Calculated properties

| Formula | Symmetry | Case | Theory | Remark | Result |
|---|---|---|---|---|---|
| Pb2SSe | - | sheet | HSE03 | - | calculated band gap 1.8 eV |
| silver indium tin antimonide Ag5InSnSb | Pmm2 | +1.5% biaxial strain parallel to (001) | PBEsol | - | density of states within about 0.2 eV of the Fermi level 0.292 states/eV per atom; energy relative to the unstrained cell 0.820 meV/atom; mean in-plane stress, positive in tension 1.179 GPa |
| C | - | freestanding sheet, in-plane ε_xx = ε_yy = +1.6% | SCAN | - | lowest optical phonon at the zone centre (negative if imaginary) 856.5 cm⁻¹ |
| RbSbF6 | R-3 | -1.2% biaxial strain in the (10-10) plane | GW (G₀W₀@PBEsol) | - | calculated band gap 9.5 eV |
| SnGeSiO6 | P2 | - | optB88-vdW | doubtful | hole mass (harmonic mean over directions) 2.984 m_e |
| NbMoV2O8 | Pmmm | +1.6% biaxial strain in the (001) plane | PBEsol | - | density of states within about 0.4 eV of the Fermi level 0.557 states/eV per atom; spin polarisation near the Fermi level 58.77 %; largest spin moment on one atom 1.554 μB |
| HfW | Pm-3m | +1.6% biaxial strain in the (110) plane | PET-OMAD-S (machine-learned potential) | - | energy relative to the unstrained cell 4.551 meV/atom; mean in-plane stress, positive in tension 2.524 GPa |
| Sn2CO2 | - | freestanding sheet, in-plane ε_xx = ε_yy = +3% | PBE | - | calculated band gap 0.9 eV |
| niobium vanadium oxide NbVO5 | Cm | P = 4 GPa | PBEsol | - | lattice constant a 12.24 Å; lattice constant b 3.674 Å; lattice constant c 3.918 Å; density 4.221 g/cm³; mean distance to the nearest neighbour 1.766 Å; shortest distance from O to its first shell of neighbours 1.605 Å |
| Bi5SbSe9 | - | freestanding sheet | r2SCAN+D4 | - | electron affinity 5.0 eV |
| intermetallic Cu2NiAl | F-43m | - | PBEsol | - | density of states within about 0.2 eV of the Fermi level 0.414 states/eV per atom; mean Fermi velocity 7.921 10⁵ m/s |
| PbSiGe2 | P3m1 | uniaxial strain ∥ [11-20]: -1.5% | PBEsol | - | lattice constant a 4.168 Å; lattice constant c 6.932 Å; density 6.121 g/cm³; mean distance to the nearest neighbour 2.484 Å; shortest distance from Ge to its first shell of neighbours 2.410 Å; longest distance from Ge to its first shell of neighbours 2.720 Å |
| calcium lead selenide Ca3PbSe | Pm-3m | P = 1 GPa | PBEsol | - | lattice constant a 5.380 Å; density 4.333 g/cm³; mean distance to the nearest neighbour 2.913 Å; mean distance from the Se site to its 6 nearest neighbours 2.690 Å |
| AlBN2 | P3m1 | -2.4% biaxial strain in the (0001) plane | LAK | - | energy relative to the unstrained cell 18.58 meV/atom; mean in-plane stress, positive in tension -15.49 GPa |
| TiNb2CN2 | I4mm | uniaxial strain ∥ [001]: -1.6% | PET-OMat-S (machine-learned potential) | - | volume 11 Å³ per atom |
| In3Au | Fm-3m | - | PBEsol | - | density 9.868 g/cm³; mean distance to the nearest neighbour 3.093 Å; lattice constant a 7.143 Å; mean distance from the Au site to its 8 nearest neighbours 3.093 Å |
| tungsten aluminum nitride W2AlN3 | C2/m | at the lattice parameters of W2VN3 | PBEsol | - | density of states within about 0.4 eV of the Fermi level 0.247 states/eV per atom |
| monoclinic ZrO2 | P2_1/c | -1.5% biaxial strain parallel to (001) | vdW-DF-cx | doubtful | hole mass (harmonic mean over directions) 2.916 m_e |
| intermetallic VGa2 | P6_422 | - | PBEsol | - | density of states within about 0.2 eV of the Fermi level 0.869 states/eV per atom |
| magnesium oxide MgO | P4_2/mnm | - | PET-OMat-S (machine-learned potential) | - | lowest optical phonon at the zone centre (negative if imaginary) 101.3 cm⁻¹ |
| ordered CdS0.5Se0.5 | R3m | +1.5% biaxial strain in (0001), no Poisson relaxation | WC | - | electron effective mass 0.07 electron masses |
| Ba8P4OH2 | I4/mmm | - | PBEsol | without LO-TO splitting | highest zone-center phonon 955 cm⁻¹ |
| Li2HCl | R-3m | uniaxial strain ∥ [1-100]: +3% | PBEsol | - | mean transverse strain -0.762 % |
| Cs2AgSbBr6 double perovskite | - | - | PBEsol | - | volume 34 Å³ per atom |